GaNbO4 (space group C2/m) / PBEsol / E_f -2.4 eV per atom
Co2Ni (space group I41/amd), (001) surface, 10.3 Å film / r²SCAN (remark: doubtful) / spin polarization around the Fermi energy -66.77 %
(11-20) KNaPH surface (space group P3m1), 7.4 Å thick film / HSE06 / specific surface energy 0.4 J m⁻²
Sc2N (space group P63mc), (11-20) surface, 4.8 Å film / r²SCAN (remark: doubtful: the cells may differ in a second way, such as a distortion that only some of them made, so their differences needn't come from the stated change) / specific surface energy 1.8 J m⁻²
RhZnSb (space group F-43m) / LDA (remark: doubtful: it includes the strain energy of another functional's geometry) / E_f -0.3 eV per atom
Cs2KNiF6 (space group Fm-3m) / OFR2 / density of states N(E) averaged over approximately EF ± 0.4 eV 0.279 states/eV per atom / spin polarization around the Fermi energy 99.42 % / largest atomic spin magnetic moment 0.837 μB
Na3CrCl6 (space group P-31c) / HSE06 / calculated largest Eg near the Fermi energy 4.421 eV / calculated E_gap (HOMO-LUMO) 4.421 eV / largest atomic spin magnetic moment 2.889 μB
(110) ordered LaSe0.8S0.2 surface (space group I4/mmm), 6.0 Å thick film / mBEEF (remark: doubtful: it includes the strain energy of another functional's geometry) / specific surface energy 0.4 J m⁻²
(10-10) Au2Cu surface (space group P-62m), 6.5 Å thick film / r²SCAN / specific surface energy 1.1 J m⁻²
SnHfSe3 (space group P-1), Ta substituting for Hf, 1 in 6 / rVV10 / substitution energy E_sub 2.3 eV
In2Ga2BAs5 (space group Cm) / HSEsol / calculated bandgap 0.8 eV
La2Rh4CuSn3 (space group P-4m2), neutral La-site vacancy (V_La), pure-element reservoirs, 30-atom supercell / r²SCAN / ΔEf 4.2 eV
(0001) Ir surface (space group R-3m), 13.3 Å thick film / PBEsol / specific surface energy 2.5 J m⁻²
(11-20) Ni2AuSn2 surface (space group P3m1), 8.5 Å thick film / LDA / density of states N(E) averaged over approximately EF ± 0.2 eV 0.604 states/eV per atom
(001) UCrO4 surface (space group P2_1/c), 5.3 Å thick film / HSE06 / IP 5.6 eV
(11-20) Mo2CoNiSi2 surface (space group R3m), 5.8 Å thick film / r2SCAN+rVV10 / work function φ 4.7 eV
Ca5SbP2 (space group I4/mcm) / vdW-DF3-opt2 / density of states N(E) averaged over approximately EF ± 0.4 eV 0.287 states/eV per atom
Co3CuAl3 (space group Cm) / PBEsol (remark: doubtful) / density of states N(E) averaged over approximately EF ± 0.4 eV 0.729 states/eV per atom / spin polarization around the Fermi energy -27.60 % / largest atomic spin magnetic moment 1.696 μB
CaBiO2I (space group Cmcm), (110) surface, 15.7 Å film / HSE06 / conduction band minimum below the vacuum level 2.0 eV
(010) Ba2CN2Br2 surface (space group C2/m), 6.9 Å thick film / TASK / IP 4.5 eV
Ta8Au (space group I4/mmm), (110) surface, 13.6 Å film / r2SCAN+SOC / density of states N(E) averaged over approximately EF ± 0.2 eV 0.960 states/eV per atom
Ni8Au3 (space group C2/m) / PET-OMat-S (machine-learned potential) / E_f 0.1 eV per atom
(110) Fe5Pt2Pd2Ni surface (space group P4mm), 7.5 Å thick film / SevenNet-0 (machine-learned potential) / specific surface energy 1.4 J m⁻²
Ru6CoAg (space group P4/mmm), neutral Ag antisite on the Co site (Ag_Co), supercell of 32 atoms / BEEF-vdW / density of states N(E) averaged over approximately EF ± 0.4 eV 1.409 states/eV per atom